[AlMe2(OiPr)]2 adsorbed on α-cristobalite SiO2(101) with 4.9 single silanols per nm², molecularly adsorbed at 0.61 per nm² / r2SCAN+rVV10 / E$_{def}$(surface): 0.20 eV / adsorbate deformation energy: 0.12 eV / interaction energy of the deformed adsorbate and surface: -1.26 eV / nonlocal dispersion contribution to the adsorption energy: -0.57 eV
InGaZnO$_4$ in the amorphous state, O atom (neighbours Ga at 1.88 Å (which has 4 O), Zn at 2.09 Å (5 O), In at 2.21 Å (4 O), In at 2.36 Å (5 O); 3.15 Å from the defect) at an O vacancy (charge +1; the missing O was bonded to 2 In and 1 Zn; nearest metals In at 1.9 Å, In at 1.9 Å, Zn at 2.9 Å, Zn at 3.4 Å and Ga at 3.6 Å) / LAK on r2SCAN geometries (remark: a learned potential made the glass; this form is never the stable one in HSE06) / s-like net spin within the atom's PAW radius: 0.009 electrons / p contribution to the atom's net spin in its projector augmented-wave (PAW) sphere: 0.091 electrons
cubic Mo (Im$\bar{3}$m, no. 229), (320)-oriented surface, vicinal to (110), no surface reconstruction / RPBE on rescaled PBEsol geometries (remark: not checked against measurements) / specific surface energy: 2.9 J m⁻² [measured: Mo (Im-3m): mean surface energy = 1.96 J/m² (solid at melting point)]
a free-standing (100) film of 12 cation layers cut from antipolar orthorhombic (Pbca) HfO2, indexed on a 10.0 × 5.2 × 5.0 Å cell, bare / one-shot HSE06 on r2SCAN+rVV10 orbitals and geometries (remark: this method missed its lab check; the k-mesh can miss a band edge) / depth of the bulk valence band maximum below the average of the two surface vacuum levels: 8.69 eV
Ru(0001): B2* → 2 B* / harmonic transition-state theory on optB88-vdW//rev-vdW-DF2 (remark: the same calculation in rev-vdW-DF2 missed its lab check on barriers) / log10(k$_f$/s⁻¹) at 200 °C: 6.2 / log10(k$_f$/s⁻¹) at 300 °C: 7.4 / log10(k$_f$/s⁻¹) at 400 °C: 8.3 / log10 of the reverse rate constant in s⁻¹ at 300 °C, per site at unit coverages: 7.8